DFT results

Within DFT-r2SCAN, AgAlTaTi (space group Pmmm) (fixed TiTaRuAl cell) is found to have a mean NN distance of 2.727 Å and a mean bond length between the Ag site and its 14 nearest neighbours of 2.906 Å.
Within DFT-HSE06, NbPt2 (space group Immm) (-1.6% biaxial strain in the (001) plane) is found to have a calculated E_gap of 0.00 eV.